We ran RPBE//rev-vdW-DF2 on Mo(N(CH3)2)2(NH2) adsorbed on Mo/N-terminated β-Mo2N(001) (remark: the same calculation in rev-vdW-DF2 missed its lab check) and found that its formation energy (reference phases: Mo(s), CH4(g), NH3(g), H2(g)) is 4.04 eV.
When Te on O's site in beta-Ga2O3 (space group C2/m) (on the O site with 3 Ga neighbours at a mean 1.91 Å, net spin 0 μB at charge +4 and 1 μB at charge +3) is calculated with DD-r²SCAN (remark: the same atoms are lower as another defect; a lower electronic state was found; one charge is never the lowest (negative U); one vibration describes it poorly; an unsure charge correction; from an extrapolated curve; such values missed their lab check), the Huang–Rhys factor S for relaxation in charge state +3 from the geometry of charge state +4 is 60.